Calculated properties

Task: estimate the HSEsol result for ordered LiCaBr0.5Cl2.5 (space group P1, No. 1).
Answer: calculated band gap 6.58 eV

Task: estimate the r²SCAN result for the lead silver selenide PbAg2Se2 (space group P-3m1, No. 164).
Answer: calculated band gap 0.60 eV

Q: What does DFT-LDA give for the calcium lead selenide CaPbSe2 (space group P4/mmm, No. 123)?
A: The calculated band gap is 0.38 eV.

Q: What does r²SCANh give for the beryllium cadmium selenide BeCdSe2 (space group P-4m2, No. 115)?
A: The calculated band gap is 2.57 eV.